Computed values

Compound, Symmetry, System, Functional, Largest lasting moment of a d shell in the paramagnet [μB], Largest instantaneous moment of a d shell [μB], Mass enhancement of the quasiparticles
Co₂PtTe₆, P-31m, -, PBEsol+DMFT, 0.064, 1.323, 1.096
AuNi(001), P4/nmm, film thickness 6.9 Å, PBEsol+DMFT, 0.439, 1.028, 2.832